| compound | space group | functional | result |
|---|---|---|---|
| Ca2MoO6Sn | P21/c | r2SCAN meta-GGA | main component Vzz of the EFG tensor at Mo -10.4 ×10²¹ V/m²; Mo-site field-gradient asymmetry parameter 0.21; magnitude of the Mo quadrupole coupling constant 5.53 MHz; highest zero-field quadrupole resonance frequency of the Mo nuclei 1.64 MHz |
| Ni4Cu3In | Pmma | r2SCAN meta-GGA | main component Vzz of the EFG tensor at In -2.26 ×10²¹ V/m²; In-site field-gradient asymmetry parameter 0.96; magnitude of the In quadrupole coupling constant 42.2 MHz; highest zero-field quadrupole resonance frequency of the In nuclei 6.46 MHz |
| C8H8AgN3O3 | P-1 | r²SCAN+rVV10 | main component Vzz of the EFG tensor at Ag -10.9 ×10²¹ V/m²; Ag-site field-gradient asymmetry parameter 0.31 |
| Mg7Pd2Zn | P3m1 | r2SCAN meta-GGA | main component Vzz of the EFG tensor at Zn 3.16 ×10²¹ V/m²; Zn-site field-gradient asymmetry parameter 0.00; magnitude of the Zn quadrupole coupling constant 9.32 MHz; highest zero-field quadrupole resonance frequency of the Zn nuclei 2.79 MHz |
| BiSc6Te5 | C2/m | r²SCAN+rVV10 | main component Vzz of the EFG tensor at Bi 0.91 ×10²¹ V/m²; Bi-site field-gradient asymmetry parameter 0.07; magnitude of the Bi quadrupole coupling constant 9.24 MHz; highest zero-field quadrupole resonance frequency of the Bi nuclei 1.54 MHz |
| C3H9Cl3GaSb | Pnma | r²SCAN+rVV10 | main component Vzz of the EFG tensor at Ga -1.70 ×10²¹ V/m²; Ga-site field-gradient asymmetry parameter 0.90; magnitude of the Ga quadrupole coupling constant 7.03 MHz; highest zero-field quadrupole resonance frequency of the Ga nuclei 3.96 MHz; main component Vzz of the EFG tensor at Sb -9.61 ×10²¹ V/m²; Sb-site field-gradient asymmetry parameter 0.17 |
| AgI2Rb | Cmcm | r²SCAN+rVV10 | main component Vzz of the EFG tensor at Rb -1.26 ×10²¹ V/m²; Rb-site field-gradient asymmetry parameter 0.81; magnitude of the Rb quadrupole coupling constant 4.06 MHz; highest zero-field quadrupole resonance frequency of the Rb nuclei 2.24 MHz; main component Vzz of the EFG tensor at Ag 3.26 ×10²¹ V/m²; Ag-site field-gradient asymmetry parameter 0.88 |
| TiNiPt3 | C2/m | r2SCAN meta-GGA | main component Vzz of the EFG tensor at Ti 1.28 ×10²¹ V/m²; Ti-site field-gradient asymmetry parameter 0.24; magnitude of the Ti quadrupole coupling constant 7.63 MHz; highest zero-field quadrupole resonance frequency of the Ti nuclei 1.63 MHz; main component Vzz of the EFG tensor at Ni 3.32 ×10²¹ V/m²; Ni-site field-gradient asymmetry parameter 0.58 |